Simulation summary

Task: estimate the DFT (PBEsol) result for SrCoAsO6 (P312).
Answer: volume 12 Å³ per atom